Calculated properties

r2SCAN meta-GGA run on amorphous In-Zn-O with In:Zn = 2:1, O atom (bonded to 3 In and 1 Zn; 3.95 Å from the defect) at an O vacancy holding two H (charge +2; as one H on metal and a hydroxyl; the missing O was bonded to 4 In; nearest metals In at 2.1 Å, In at 2.3 Å, In at 2.3 Å, In at 2.7 Å and Zn at 3.7 Å) (remark: such values missed their lab check; a learned potential made the glass) finished: ¹⁷O quadrupole coupling C_Q (eQV_zz/h) = 3.13 MHz, quadrupolar asymmetry parameter ηQ = 0.81
HSE06 on r2SCAN geometries run on amorphous In-Ga-Zn oxide (In:Ga:Zn = 5:1:3), O atom (bonded to 2 In, 1 Ga and 1 Zn; 3.16 Å from the defect) at an O vacancy holding two H (charge 0; as two H on metals; the missing O was bonded to 2 In, 1 Ga and 1 Zn; nearest metals Zn at 2.1 Å, Ga at 2.1 Å, In at 2.2 Å, In at 2.3 Å and In at 3.4 Å) (remark: such values missed their lab check; a learned potential made the glass) finished: ¹⁷O quadrupole coupling C_Q (eQV_zz/h) = 3.72 MHz
HSE06 on r2SCAN geometries run on amorphous mixed oxide of indium, gallium and zinc in the atomic proportions 1:4:1, O atom (bonded to 2 Ga and 1 Zn; 2.69 Å from the defect) at an O vacancy (charge 0; the missing O was bonded to 3 Ga; nearest metals Ga at 1.5 Å, Ga at 1.6 Å, Ga at 2.6 Å, Ga at 3.5 Å and Zn at 3.5 Å) (remark: such values missed their lab check; a learned potential made the glass; the sign means little, as η is near 1) finished: ¹⁷O quadrupole coupling C_Q (eQV_zz/h) = 4.37 MHz
HSE06 on r2SCAN geometries run on amorphous mixed oxide of indium, gallium and zinc in the atomic proportions 1:2:1, O atom (bonded to 1 In, 1 Ga and 1 Zn; 3.73 Å from the defect) at an O vacancy (charge +2; the missing O was bonded to 1 In, 1 Ga and 2 Zn; nearest metals Ga at 2.5 Å, In at 2.6 Å, Zn at 2.6 Å, Zn at 3.4 Å and Ga at 3.5 Å) (remark: such values missed their lab check; a learned potential made the glass) finished: ¹⁷O quadrupole coupling C_Q (eQV_zz/h) = 5.85 MHz
LAK on r2SCAN geometries run on amorphous mixed oxide of indium, gallium and zinc in the atomic proportions 3:2:1, O atom (bonded to 1 In and 2 Ga; 3.49 Å from the defect) at an O vacancy holding one H (charge +1; as H on metal; the missing O was bonded to 1 In, 1 Ga and 1 Zn; nearest metals Ga at 1.8 Å, In at 2.1 Å, Zn at 2.3 Å, Ga at 3.1 Å and In at 3.7 Å) (remark: such values missed their lab check; a learned potential made the glass) finished: ¹⁷O quadrupole coupling C_Q (eQV_zz/h) = 3.33 MHz
HSE06 on r2SCAN geometries run on amorphous Ga-Zn-O with Ga:Zn = 2:1, O atom (bonded to 3 Ga; 2.98 Å from the defect) at interstitial H (charge -1; as H on metal; nearest metals Ga at 1.6 Å, Ga at 2.0 Å, Ga at 2.5 Å, Ga at 3.1 Å and Zn at 3.4 Å) (remark: such values missed their lab check; a learned potential made the glass; usually not the lowest form at this charge) finished: ¹⁷O quadrupole coupling C_Q (eQV_zz/h) = 6.16 MHz
LAK on r2SCAN geometries run on amorphous In-Ga-O with In:Ga = 1:1, O atom (bonded to 1 In and 2 Ga; 2.96 Å from the defect) at an O vacancy holding one H (charge +1; as H on metal; the missing O was bonded to 1 In and 2 Ga; nearest metals Ga at 1.9 Å, In at 2.2 Å, Ga at 2.4 Å, Ga at 2.9 Å and Ga at 3.5 Å) (remark: such values missed their lab check; a learned potential made the glass) finished: ¹⁷O quadrupole coupling C_Q (eQV_zz/h) = 4.79 MHz
LAK on r2SCAN geometries run on amorphous mixed oxide of indium, gallium and zinc in the atomic proportions 2:3:1, O atom (bonded to 2 Ga and 1 Zn; to 2 Ga and 2 Zn without the defect; 1.77 Å from the defect) at an O vacancy (charge 0; the missing O was bonded to 2 Ga and 1 Zn; nearest metals Ga at 0.9 Å, Ga at 2.0 Å, Zn at 2.2 Å, Zn at 2.9 Å and Ga at 3.2 Å) (remark: such values missed their lab check; a learned potential made the glass; includes a lasting rearrangement of the glass; the sign means little, as η is near 1) finished: ¹⁷O quadrupole coupling C_Q (eQV_zz/h) = 3.58 MHz
HSE06 on r2SCAN geometries run on amorphous mixed oxide of indium, gallium and zinc in the atomic proportions 2:1:2, O atom (bonded to 1 In and 2 Ga; 2.64 Å from the defect) at an O vacancy (charge +2; the missing O was bonded to 2 In, 1 Ga and 1 Zn; nearest metals Ga at 1.6 Å, Zn at 1.9 Å, In at 2.5 Å, In at 2.7 Å and In at 3.3 Å) (remark: such values missed their lab check; a learned potential made the glass; includes a lasting rearrangement of the glass) finished: ¹⁷O quadrupole coupling C_Q (eQV_zz/h) = 6.78 MHz
HSE06 on r2SCAN geometries run on amorphous In-Zn-O with In:Zn = 5:1, O atom (bonded to 3 In and 1 Zn; to 2 In and 1 Zn without the defect; 3.00 Å from the defect) at an O vacancy (charge +2; the missing O was bonded to 4 In; nearest metals In at 2.4 Å, In at 2.4 Å, In at 2.5 Å, In at 2.6 Å and Zn at 3.7 Å) (remark: such values missed their lab check; a learned potential made the glass; the sign means little, as η is near 1) finished: ¹⁷O quadrupole coupling C_Q (eQV_zz/h) = 2.90 MHz
HSE06 on r2SCAN geometries run on amorphous InGaZnO₄ cooled from the melt at 3 K/ps, O atom (bonded to 1 In, 1 Ga and 2 Zn at 1.86 to 2.18 Å), quenched structure 6, no defects (remark: such values missed their lab check; a learned potential made the glass; the sign means little, as η is near 1) finished: ¹⁷O quadrupole coupling C_Q (eQV_zz/h) = -3.60 MHz
HSE06 on r2SCAN geometries run on amorphous Ga-Zn-O with Ga:Zn = 5:1, O atom (bonded to 3 Ga; 3.90 Å from the defect) at an O vacancy holding two H (charge +2; as one H on metal and a hydroxyl; the missing O was bonded to 2 Ga and 1 Zn; nearest metals Ga at 1.8 Å, Ga at 2.1 Å, Zn at 2.5 Å, Ga at 2.9 Å and Ga at 3.1 Å) (remark: such values missed their lab check; a learned potential made the glass) finished: ¹⁷O quadrupole coupling C_Q (eQV_zz/h) = 6.02 MHz
r2SCAN meta-GGA run on amorphous In-Zn oxide (In:Zn = 1:3), O atom (bonded to 4 Zn; 2.77 Å from the defect) at interstitial H (charge -1; as H on metal; nearest metals Zn at 1.6 Å, Zn at 1.9 Å, In at 2.2 Å, Zn at 3.0 Å and Zn at 3.1 Å) (remark: such values missed their lab check; a learned potential made the glass; usually not the lowest form at this charge) finished: ¹⁷O quadrupole coupling C_Q (eQV_zz/h) = 1.69 MHz, quadrupolar asymmetry parameter ηQ = 0.59
LAK on r2SCAN geometries run on amorphous In-Zn-O with In:Zn = 1:2, O atom (bonded to 1 In and 3 Zn; 3.26 Å from the defect) at interstitial H (charge -1; as H on metal; nearest metals Zn at 1.6 Å, In at 1.8 Å, Zn at 2.4 Å, Zn at 2.9 Å and Zn at 3.1 Å) (remark: such values missed their lab check; a learned potential made the glass; usually not the lowest form at this charge) finished: ¹⁷O quadrupole coupling C_Q (eQV_zz/h) = -2.62 MHz
HSE06 on r2SCAN geometries run on amorphous In-Ga-Zn oxide (In:Ga:Zn = 5:1:6), O atom (bonded to 1 In and 3 Zn; 3.82 Å from the defect) at interstitial H (charge +1; as a hydroxyl; nearest metals Zn at 2.4 Å, In at 2.5 Å, In at 2.6 Å, In at 2.7 Å and In at 3.0 Å) (remark: such values missed their lab check; a learned potential made the glass; the structure isn't a minimum in HSE06) finished: ¹⁷O quadrupole coupling C_Q (eQV_zz/h) = 2.53 MHz
HSE06 on r2SCAN geometries run on amorphous In-Ga-Zn oxide (In:Ga:Zn = 4:1:1), O atom (bonded to 3 In and 1 Zn at 2.04 to 2.38 Å), defect-free, quenched sample 6 (remark: such values missed their lab check; a learned potential made the glass) finished: ¹⁷O quadrupole coupling C_Q (eQV_zz/h) = -1.70 MHz
HSE06 on r2SCAN geometries run on amorphous In-Ga-O with In:Ga = 1:2, O atom (bonded to 3 Ga at 1.84 to 1.90 Å), quenched structure 4, no defects (remark: such values missed their lab check; a learned potential made the glass) finished: ¹⁷O quadrupole coupling C_Q (eQV_zz/h) = 5.27 MHz
HSE06 on r2SCAN geometries run on amorphous Ga-Zn-O with Ga:Zn = 1:5, O atom (bonded to 1 Ga and 2 Zn; 2.62 Å from the defect) at an O vacancy holding one H (charge +1; as H on metal; the missing O was bonded to 1 Ga and 3 Zn; nearest metals Zn at 1.9 Å, Ga at 2.0 Å, Zn at 2.0 Å, Zn at 2.4 Å and Zn at 3.1 Å) (remark: such values missed their lab check; a learned potential made the glass) finished: ¹⁷O quadrupole coupling C_Q (eQV_zz/h) = 5.40 MHz
HSE06 on r2SCAN geometries run on amorphous In-Ga-O with In:Ga = 3:1, O atom (bonded to 3 In and 1 Ga; 2.39 Å from the defect) at an O vacancy (charge +2; the missing O was bonded to 2 In and 2 Ga; nearest metals Ga at 2.2 Å, Ga at 2.3 Å, In at 2.3 Å, In at 2.4 Å and Ga at 3.6 Å) (remark: such values missed their lab check; a learned potential made the glass) finished: ¹⁷O quadrupole coupling C_Q (eQV_zz/h) = 4.15 MHz
LAK on r2SCAN geometries run on amorphous In-Zn oxide (In:Zn = 1:5), O atom (bonded to 1 In and 3 Zn; 2.98 Å from the defect) at an O vacancy holding two H (charge +2; as one H on metal and a hydroxyl; the missing O was bonded to 2 In and 2 Zn; nearest metals Zn at 1.9 Å, Zn at 1.9 Å, In at 2.6 Å, In at 2.9 Å and Zn at 3.3 Å) (remark: such values missed their lab check; a learned potential made the glass) finished: ¹⁷O quadrupole coupling C_Q (eQV_zz/h) = -3.50 MHz
LAK on r2SCAN geometries run on amorphous In-Ga-O with In:Ga = 2:1, O atom (bonded to 3 In and 1 Ga; 2.94 Å from the defect) at interstitial H (charge +1; as a hydroxyl; nearest metals In at 2.6 Å, In at 2.6 Å, In at 2.8 Å, Ga at 2.8 Å and Ga at 3.0 Å) (remark: such values missed their lab check; a learned potential made the glass) finished: ¹⁷O quadrupole coupling C_Q (eQV_zz/h) = -2.55 MHz
HSE06 on r2SCAN geometries run on amorphous In-Ga-Zn oxide (In:Ga:Zn = 1:3:2), O atom (bonded to 1 In and 2 Ga at 1.84 to 2.18 Å), defect-free, quenched sample 6 (remark: such values missed their lab check; a learned potential made the glass) finished: ¹⁷O quadrupole coupling C_Q (eQV_zz/h) = -3.77 MHz
HSE06 on r2SCAN geometries run on amorphous Ga-Zn oxide (Ga:Zn = 1:2), O atom (bonded to 1 Ga and 3 Zn; 3.72 Å from the defect) at an O vacancy holding one H (charge -1; as H on metal; the missing O was bonded to 1 Ga and 3 Zn; nearest metals Zn at 1.7 Å, Ga at 1.9 Å, Zn at 1.9 Å, Zn at 2.0 Å and Zn at 3.5 Å) (remark: such values missed their lab check; a learned potential made the glass; it may ionize in a larger cell; metals trap two of the electrons, and in HSE06 such forms are almost never as stable as charge +1) finished: ¹⁷O quadrupole coupling C_Q (eQV_zz/h) = -3.01 MHz
HSE06 on r2SCAN geometries run on amorphous In-Zn-O with In:Zn = 1:1, O atom (bonded to 2 In and 2 Zn; 3.20 Å from the defect) at an O vacancy with one H 4.6 Å away (charge -1; as H on metal; the missing O was bonded to 3 In and 1 Zn; the metals nearest to the vacant site are In at 1.7 Å, In at 2.3 Å, In at 2.5 Å, In at 2.5 Å and Zn at 3.5 Å) (remark: such values missed their lab check; a learned potential made the glass; it may ionize in a larger cell; metals trap two of the electrons, and in HSE06 such forms are almost never as stable as charge +1; the sign means little, as η is near 1) finished: ¹⁷O quadrupole coupling C_Q (eQV_zz/h) = -1.93 MHz